Computed values

DFT-PBEsol predicts that a neutral Zn vacancy in MnZnSnSe4 [Imma] (28-atom cell, from the pure elements) has a formation enthalpy of 0.6 eV.
BEEF-vdW predicts that the Na2PtTe2(100) surface [Cmc21] (7.8 Å thick layer) (remark: doubtful: it includes the strain energy of another functional's geometry) has a surface formation energy of 0.5 J m-2.
AM05 predicts that Lu substituting for Ca in cubic CaSiO3 perovskite [Pm-3m] (1 in 8) (remark: doubtful) has a total magnetization of the cell of 0.330 μ_B and a largest local magnetic moment (spin contribution) of 0.021 μ_B.
DFT-PBEsol gives CoFe2Ni5Pt [Cm] an average distance between Ni and its 12 nearest neighbours of 2.504 Å and an average distance between Co and its 12 nearest neighbours of 2.491 Å.
PET-OMAD-S (machine-learned potential) predicts that a neutral Ti-on-Hf antisite (TiHf) in ordered Hf0.5Ti0.5Al [P4/mmm] (32-atom cell, μi = μi(pure element)) has a formation enthalpy of 0.0 eV.
mBEEF predicts that Ga2IrV3Zr2 [Imm2] (remark: doubtful: it includes the strain energy of another functional's geometry) has an E_form of -0.3 eV atom⁻¹.
optB86b-vdW gives a (11-20) film of PbTe (about 11 Å thick) a calculated electronic band gap of 0.0 eV.
BEEF-vdW gives the neutral N interstitial (N(i)) in Pd9Ta2V [P4/mmm] (24-atom host supercell) (remark: not the ground state) an electronic density of states near the Fermi level (within about 0.4 eV) of 0.685 states/eV per atom, a degree of spin polarisation around EF of 31.48 %, a total magnetization of the cell of 4.022 μ_B and a largest local magnetic moment (spin contribution) of 1.761 μ_B.
DFT-r2SCAN predicts that AuPt4Zn3 [Fmm2] has an E_form of -0.3 eV atom⁻¹.
DFT-r2SCAN gives the Cu2HgS2Se2Si(110) surface [Fmm2] (5.6 Å thick layer) a surface formation energy of 0.3 J m-2.
r2SCAN+SOC predicts that CuLa3 [Imm2] (remark: doubtful: it includes the strain energy of another functional's geometry) has an E_form of 0.0 eV atom⁻¹.
EV93 predicts that the (110) surface of Sc5Co4Pd [P4/mmm] (4.3 Å film) has a WF of 2.8 eV.
r2SCAN+SOC predicts that a neutral S vacancy (VS) (site 6 of 7) in Cd7S7TeZn [R3m] (48-atom cell, μi = μi(pure element)) (remark: doubtful: it includes the strain energy of another functional's geometry) has a formation enthalpy of 3.1 eV.
HSE03 predicts that the Al5In(110) surface [P4/mmm] (8.3 Å thick layer) (remark: doubtful: it includes the strain energy of another functional's geometry) has a surface formation energy of 0.7 J m-2.
DFT-PBEsol predicts that the Ca2N2Zn(100) surface [I4/mmm] (7.1 Å thick layer) has a WF of 2.6 eV.
DFT-r2SCAN gives Ru-site Pd (PdRu) in Ni7Ru [Fm-3m] (site fraction 1/4) a substitution energy of -0.3 eV.